Calculated properties

HSE06+D3(BJ) predicts that neutral Te on the Ga site (site 4 of 4) in ordered GaTe0.25S0.75 (space group P3m1) (32-atom cell, μ_i = μ_i(pure element)) (remark: doubtful: it includes the strain energy of another functional's geometry) has an E_f of 4.0 eV.